Calculated properties

According to r²SCAN on r²SCAN+rVV10 geometries, intact adsorbed RuCp2 on pristine rhodium (111) substrate (areal coverage of 1.01 per square nanometer) (remark: partly dissociated, with a bond stretched by over 18%; at best metastable, as a reacted form is lower) has a work function Φ of the adsorbate/substrate system of 3.74 eV.
At the r²SCAN on r²SCAN+rVV10 geometries level, reacted SiH2(NEt2)2 (split into C8H21N2Si (on Mo) and H (on Mo)) on pristine molybdenum (110) substrate (areal coverage of 0.65 per square nanometer) (remark: other products may be lower) shows a work function Φ of the adsorbate/substrate system of 3.69 eV.